Compound; System; Functional; Remark; Result
Ge diffusion along the Cu(111)/N-terminated WC-type TaN(0001) coincidence interface; near-coincidence 4:3 cell, rotated through 30°, TaN layer under -0.6% and -0.6% in-plane strain; PBEsol; "the same calculation in r2SCAN missed its lab check; an idealized interface"; E_segr vs the solute in its ground-state site in bulk Cu (<0 = bound) -0.05 eV
N diffusion along the coincidence interface of Cu(111) with N-terminated wurtzite AlN(000-1); near-coincidence 13:9 cell, rotated through 13.9°, AlN layer under -2.2% and -2.2% in-plane strain; RPBE; "the same calculation in r2SCAN missed its lab check; an idealized interface; the cell's two interfaces act on each other across the thin layer"; E_segr vs the solute in its ground-state site in bulk Cu (<0 = bound) -0.51 eV
N-decorated Σ27 (115)[11̄0] STGB in face-centered cubic Cu; 1.0 solute atoms/nm²; r2SCAN; "this method missed its lab check; may depend on the cell's size"; solute segregation energy from its most stable site in bulk Cu to the most favourable segregation site (negative for exothermic segregation) -0.63 eV
O diffusion along the coherent interface of Cu(111) with two sheets of h-BN; matched at 1:1 surface cells, rotated by 0°, BN strained by 0.7% and 0.7%; r²SCAN+rVV10; "the same calculation in r2SCAN missed its lab check; an idealized interface"; E_segr vs the solute in its ground-state site in bulk Cu (<0 = bound) -2.00 eV
O diffusion along the coincidence interface of Cu(111) with β-Si₃N₄(0001); near-coincidence 9:1 cell, rotated through 0°, Si₃N₄ layer under -0.3% and -0.3% in-plane strain; RPBE; "the same calculation in r2SCAN missed its lab check; an idealized interface"; E_segr vs the solute in its ground-state site in bulk Cu (<0 = bound) -2.86 eV
Ru diffusion along the coincidence interface of Cu(111) with Ru(0001); coincidence lattice with 13:12 surface cells, θ = 16.1°, ε(Ru) = -2.7%, -2.7%; PBEsol; "the same calculation in r2SCAN missed its lab check; an idealized interface"; E_segr vs the solute in its ground-state site in bulk Cu (<0 = bound) -0.43 eV
O diffusion along the coincidence interface of Cu(111) with two sheets of graphene; near-coincidence match of 12:13 surface cells, in-plane rotation 16.1°, misfit accommodated by straining graphene -1.5% and -1.5%; rev-vdW-DF2; "the same calculation in r2SCAN missed its lab check; an idealized interface"; E_segr vs the solute in its ground-state site in bulk Cu (<0 = bound) -1.59 eV
Zn diffusion along the coincidence interface of Cu(111) with O-terminated α-quartz SiO2(0001); matched at 4:1 surface cells, rotated by 0°, SiO2 strained by 2.8% and 2.8%; RPBE; "the same calculation in r2SCAN missed its lab check; an idealized interface"; E_segr vs the solute in its ground-state site in bulk Cu (<0 = bound) -0.14 eV
interphase-boundary diffusion of Zn along coincidence-matched Cu(111)/Al-terminated α-Al₂O₃(0001); near-coincidence 13:4 cell, rotated through 13.9°, Al₂O₃ layer under -4.2% and -4.2% in-plane strain; r2SCAN; "this method missed its lab check; an idealized interface; metastable, as the host can rebuild around the defect; the cell's two interfaces act on each other across the thin layer"; E_segr vs the solute in its ground-state site in bulk Cu (<0 = bound) -0.55 eV
Al diffusion along the coincidence interface of Cu(111) with Ti(0001); matched at 4:3 surface cells, rotated by 30°, Ti strained by -0.6% and -0.6%; PBEsol; "the same calculation in r2SCAN missed its lab check; an idealized interface; may depend on the cell's width"; E_segr vs the solute in its ground-state site in bulk Cu (<0 = bound) -0.01 eV